Computed values

aqueous [Cr(C2O4)(H2O)4]⁺, octahedral, quartet, ligand bound by 2 carboxyl O; ligand, in any protonation state: oxalate
functional: ωB97M-V/SMD//B3LYP-D4 with no outer waters
min. Wiberg BO for Cr–O(carboxyl): 0.48
highest Wiberg bond index for coordination of the ligand's carboxyl oxygen to chromium: 0.49
smallest Cr–O(water) Wiberg bond index (WBI): 0.30
highest WBI among the Cr–H2O bonds: 0.33